amorphous InGaZnO4 (cooled at 3 K/ps), Ga atom (neighbours O at 1.88, 1.89, 1.92, 1.98 and 2.08 Å; nearest metal Zn at 2.87 Å), defect-free, quenched sample 1 by r²SCAN ΔSCF (remark: not checked against measurements; a learned potential made the glass) -> Ga 2p core-level binding energy shift relative to the Ga average in the defect-free film 0.03 eV